Within DFT-PBEsol, Sc3IrZn2 in I4/mmm, tetragonal (+2% biaxial (001) strain at constant perpendicular cell length) is found to have a DOS within ~0.4 eV of EF of 0.612 states/eV per atom, a strain energy of 9.686 meV/atom and a mean biaxial stress (tension positive) of 4.562 GPa.
Within hybrid DFT (HSE06), MgMoF6 in P6_3/mmc, hexagonal is found to have a total magnetic moment per atom of 0.25 μB per atom.
Within DFT-PBEsol, FeGa6Ge2 in P-62m, hexagonal is found to have a compression modulus of 84 GPa.
Zr6CAs in R-3, rhombohedral was studied in DFT-PBEsol, where its compression modulus equals 106 GPa.
HfV2SSe5 in P3m1, trigonal was studied in DFT (r2SCAN) (remark: doubtful: it includes the strain energy of another functional's geometry), where its heat of formation equals -1.06 eV per atom.
Within rev-vdW-DF2, niobium diselenide in P6_3/mmc, hexagonal (biaxial ε∥ = -2%, (0001) plane) is found to have a DOS within ~0.4 eV of EF of 0.599 states/eV per atom, a strain energy of 10.23 meV/atom and a mean biaxial stress (tension positive) of -3.873 GPa.
Within AK13, NaAg3HfTe4 in P-43m, cubic ([001] axis strained by +2.4%, remaining dimensions unchanged) is found to have a direction-averaged hole mass mh (harmonic mean) of 0.776 m0.
Within DFT (r2SCAN), Y3SnN in Pm-3m is found to have a density of 6.032 g/cc and a length of lattice vector a of 4.791 Å.
Within DFT-PBEsol, MgCuSe2 in P-6m2 is found to have a heat of formation of -0.55 eV per atom.
Within DFT (r2SCAN), La3Pd2Ge2 in Immm, orthorhombic is found to have a mean atomic volume of 25.5 Å3/atom.
Ti2TaMoC3 in P-1, triclinic (biaxial ε∥ = +1%, (010) plane) was studied in DFT (r2SCAN), where its calculated electronic band gap equals 0.00 eV.
Within DFT (r2SCAN), Cu2ZnO4 in Fd-3m, cubic is found to have a highest spin moment of any atom of 0.952 μ_B.
Within r2SCAN+SOC, Hf3TiCr2Si4 in Amm2, orthorhombic (+2% uniaxial strain parallel to [100]) is found to have a DOS within ~0.2 eV of EF of 0.488 states/eV per atom.
Within DFT-PBEsol, TiW2Mo4Al in R3m (-2% uniaxial strain along [0001]) is found to have a DOS within ~0.4 eV of EF of 0.802 states/eV per atom, a strain energy of 5.694 meV/atom and a uniaxial stress (tension positive) of -5.923 GPa.
ZrCo2In in Fm-3m, cubic was studied in OFR2, where its DOS within ~0.2 eV of EF equals 0.399 states/eV per atom, its mean magnitude of the group velocity on the Fermi surface equals 3.808 10⁵ m/s, its spin polarization near the Fermi level equals 73.10 % and its highest spin moment of any atom equals 0.706 μ_B.
MgHgTe2 in Amm2, orthorhombic was studied in DFT (LDA), where its ΔE vs. I-42d order equals -3.229 meV/atom.
Within DFT-PBEsol, Fe7Ni in I4/mmm, tetragonal is found to have a calculated electronic band gap of 0.00 eV.
Within DFT (r2SCAN), MnVO4 in Cmmm is found to have a mean atomic volume of 9.6 Å3/atom.
TaFe7 in Fm-3m, cubic (at the lattice parameters of TaPd7) was studied in DFT (r2SCAN), where its DOS within ~0.2 eV of EF equals 1.012 states/eV per atom, its spin polarization near the Fermi level equals -63.62 % and its highest spin moment of any atom equals 3.174 μ_B.
KNp2Se6 in Immm, orthorhombic was studied in hybrid DFT (HSE06), where its highest spin moment of any atom equals 2.987 μ_B.
Within WC, VMnFeGa in F-43m, cubic is found to have a DOS within ~0.2 eV of EF of 0.667 states/eV per atom, a mean magnitude of the group velocity on the Fermi surface of 1.954 10⁵ m/s, a spin polarization near the Fermi level of -85.77 % and a highest spin moment of any atom of 0.805 μ_B.
Within DFT (r2SCAN), SnAsO4 in I-4m2, tetragonal is found to have a mean atomic volume of 12.8 Å3/atom.
Cs2IrCl2Br4 in I4/mmm was studied in SevenNet-0 (machine-learned potential), where its mean atomic volume equals 35.8 Å3/atom.
Within B3LYP, delafossite AgScO2 in R-3m is found to have a single-crystal elastic constant C33 of 328.1 GPa, a single-crystal elastic constant C44 of 16.38 GPa and a Poisson's ratio (Hill) of 0.344.